| compound | space group | method | result | measured |
|---|---|---|---|---|
| K₂Sn₂Si₂O₇ | No. 164 | DFT-r2SCAN | volumetric mass density 3.95 g cm⁻³; ΔE vs. competing phases -49 meV/atom; E_coh per atom 5.28 eV/atom | - |
| Tc₂PH | No. 194 | DFT-r2SCAN | volumetric mass density 8.77 g cm⁻³; E_coh per atom 4.86 eV/atom; density of states at the Fermi level 0.551 per eV per atom | - |
| LaCuSi | No. 194 | DFT-r2SCAN | volumetric mass density 5.95 g cm⁻³; ΔE vs. competing phases -44 meV/atom; E_coh per atom 4.84 eV/atom; density of states at the Fermi level 0.25 per eV per atom | - |
| BaPr₂ZnS₅ | No. 140 | DFT-r2SCAN | volumetric mass density 4.97 g cm⁻³; ΔE vs. competing phases 5 meV/atom | - |
| NaNbTeS | No. 186 | DFT-r2SCAN | volumetric mass density 5.31 g cm⁻³; ΔE vs. competing phases 65 meV/atom; E_coh per atom 4.22 eV/atom | - |
| NaTaN2 | P2/c | DFT-r2SCAN | volumetric mass density 8.06 g cm⁻³; E_coh per atom 5.77 eV/atom | - |
| SbF₃ | No. 62 | rev-vdW-DF2 | volumetric mass density 4.53 g cm⁻³ | SbF3 (orthorhombic, Ama2): density = 4.379 g/cm³ (294 K) |
| α-SnS | No. 62 | r²SCAN+rVV10 | volumetric mass density 5.10 g cm⁻³; ΔE vs. competing phases -87 meV/atom; E_coh per atom 3.79 eV/atom | density = 5.2 g/cm³ (orthorhombic), cohesive energy = 682 kJ/mol (heats of formation) |
| Al₂O₃ | No. 60 | DFT-PBEsol | volumetric mass density 4.04 g cm⁻³ | Al2O3 (phase not stated): density = 3.96 g/cm³ (whiskers) |
| LiGaF4 | P2/c | DFT-r2SCAN | volumetric mass density 4.10 g cm⁻³; E_coh per atom 4.33 eV/atom | - |
| TlAs | Cmcm | DFT-r2SCAN | volumetric mass density 8.24 g cm⁻³; E_coh per atom 2.47 eV/atom; density of states at the Fermi level 0.287 per eV per atom | - |
| BiCl3 | R-3c | r²SCAN+D4 | volumetric mass density 4.51 g cm⁻³; ΔE vs. competing phases 7 meV/atom | BiCl3 (Pna21): density = 4.75 g/cm³ (printed as specific gravity) |